At the a mean-field microkinetic model on rev-vdW-DF2 (worse than guessing on published processes) level, thermal Ir ALD on Ir(111) (Ir(acac)3 + HCOOH) (doses: 10 Pa for 2 s then 100 Pa for 10 s, with 5 s purges, acac: acetylacetonate) (remark: this model missed its lab check; the model has no sink for the precursor's carbon, so any that stays limits growth; self-limited growth) shows a net growth per cycle (GPC) of Ir at 400 °C of 0.48 atoms/nm².